Calculated properties

| Compound | Space group | Case | Functional | Remark | Result |
|---|---|---|---|---|---|
| NiCo2RuSi8 | P2/m | - | DFT-PBEsol | - | minimum first-shell coordination distance d_min of Co 2.266 Å; longest Co–X distance (X = first-shell neighbor) 2.332 Å |
| ZrTiCo2Si4 | Pm | - | DFT-PBEsol | - | minimum first-shell coordination distance d_min of Co 2.313 Å; longest Co–X distance (X = first-shell neighbor) 2.624 Å |
| Co3Pt2PdO6 | C2/m | - | DFT (r2SCAN) | - | minimum first-shell coordination distance d_min of Co 1.894 Å; longest Co–X distance (X = first-shell neighbor) 1.900 Å |
| NiCo2Fe3 | P2/m | - | DFT-PBE | - | minimum first-shell coordination distance d_min of Co 2.436 Å; longest Co–X distance (X = first-shell neighbor) 2.951 Å |
| Ru3Co | P-6m2 | -2% biaxial strain in the (0001) plane | DFT-PBEsol | doubtful | minimum first-shell coordination distance d_min of Co 2.522 Å; strain along the (0001) plane normal 0.619 % |
| CoAuAs | P-62m | external pressure of 2.5 GPa | DFT-PBEsol | doubtful | minimum first-shell coordination distance d_min of Co 2.538 Å |
| CoFe6 | C2/m | - | DFT-PBE | - | minimum first-shell coordination distance d_min of Co 2.454 Å; longest Co–X distance (X = first-shell neighbor) 2.462 Å |
| CoI2 | C2/m | - | rVV10 | doubtful: the cell's symmetry or starting geometry may have kept it from a lower structure | minimum first-shell coordination distance d_min of Co 2.676 Å; longest Co–X distance (X = first-shell neighbor) 2.846 Å |
| CoIrSi2 | P21 | - | DFT-PBEsol | - | minimum first-shell coordination distance d_min of Co 2.335 Å; longest Co–X distance (X = first-shell neighbor) 2.867 Å |
| Ni3CoSi4 | Pm | - | DFT-PBEsol | - | minimum first-shell coordination distance d_min of Co 2.243 Å; longest Co–X distance (X = first-shell neighbor) 2.338 Å |
| PtCo2Fe | Cm | - | DFT-PBE | - | minimum first-shell coordination distance d_min of Co 2.498 Å; longest Co–X distance (X = first-shell neighbor) 2.749 Å |
| Al6Co2RhRu3 | Cm | - | DFT-PBEsol | - | minimum first-shell coordination distance d_min of Co 2.496 Å; longest Co–X distance (X = first-shell neighbor) 2.560 Å |